When a-Zn6.4Ge1.8Te27.3O64.5 is calculated with r2SCAN with HSE06's shift (remark: a learned potential made the glass), the computed optical band gap (Tauc) is 3.58 eV and the refractive index at a wavelength of 633 nm is 2.124. When a-GeAsSe (atomic ratio Ge:As:Se = 9:39:52) is calculated with r2SCAN with HSE06's shift (remark: a learned potential made the glass), the refractive index at a wavelength of 1550 nm is 2.861. When a-GeAsSeS (atomic ratio Ge:As:Se:S = 23:29:24:24) is calculated with r2SCAN with HSE06's shift (remark: a learned potential made the glass; this method failed a lab check: Tauc gap, between like materials), the computed optical band gap (Tauc) is 1.37 eV. When a-GeSbTe (atomic ratio Ge:Sb:Te = 20:13:67) is calculated with r2SCAN+rVV10 (remark: a learned potential made the glass), the mass density (ρ) is 5.663 g/cm^3, the Young modulus is 23.2 GPa, the mean coordination number is 2.70, the mean nearest-neighbour bond distance is 2.789 Å and the formation energy relative to the pure elements is 0.0441 eV/atom. When a-Si25Al7.2P2.1O65.8 is calculated with r2SCAN with HSE06's shift (remark: a learned potential made the glass), the computed optical band gap (Tauc) is 6.95 eV and the refractive index at a wavelength of 633 nm is 1.496. When NiTiB metallic glass (atomic ratio Ni:Ti:B = 61:32:7) is calculated with r2SCAN meta-GGA (remark: a learned potential made the glass), the mass density (ρ) is 7.197 g/cm^3, the mean coordination number is 12.2, the mean nearest-neighbour bond distance is 2.566 Å and the formation energy relative to the pure elements is -0.317 eV/atom. When a-SiN0.266 (ρ = 2.382 g/cm³) is calculated with r2SCAN+rVV10 (remark: a learned potential made the glass), the Young modulus is 130 GPa, the mean coordination number is 3.74, the mean nearest-neighbour bond distance is 2.170 Å, the formation energy relative to the pure elements is -0.145 eV/atom and the pressure is -2.6 GPa. When WTa metallic glass (atomic ratio W:Ta = 76:24) is calculated with r2SCAN meta-GGA (remark: a learned potential made the glass), the mass density (ρ) is 17.90 g/cm^3, the mean coordination number is 12.9, the mean nearest-neighbour bond distance is 2.917 Å and the formation energy relative to the pure elements is 0.335 eV/atom.